First-principles data

AlMn3Ni4 (Im-3m) / GGA-PBEsol / formation energy: -0.13 eV/atom
δ′-dititanium nitride (100), film thickness 6.2 Å / AM05 / work function: 2.73 eV
Al4B4N4AsP3 (P-6m2) / PBE+D4 (remark: doubtful: it includes the strain energy of another functional's geometry) / energy of mixing from AlBNAs and AlBNP in the P-6m2 structure: -3.495 meV/atom
CdHgSe3Zn (Imm2), neutral V_Cd, 30 atoms per supercell / r²SCAN+rVV10 / calculated widest gap near the Fermi level: 0.730 eV / calculated gap between filled and empty levels: 0.000 eV